Crystal  System  Theory  Remark  Peak absorption cross section at the oxygen K edge (1st peak out of 4) [Mb]  O K-edge XANES peak height (absolute cross section, 2nd of 4 peaks) [Mb]  O K-edge absorption cross section at the 3rd of 4 peaks [Mb]  O K-edge XAS intensity at the top of peak 4 of 4 (as a cross section) [Mb]
amorphous InGaZnO$_4$ generated with a cooling rate of 3 K/ps  O atom (neighbours Ga at 1.88 Å (which has 5 O), Zn at 1.97 Å (4 O), Zn at 2.12 Å (4 O), Zn at 2.13 Å (4 O)), defect-free, quenched sample 1, 1 eV broadening, energy scale calibrated to ZnO's measured peak  LAK with a full core hole on r2SCAN geometries  not checked against measurements; a learned potential made the glass  1.39  0.79  0.50  0.39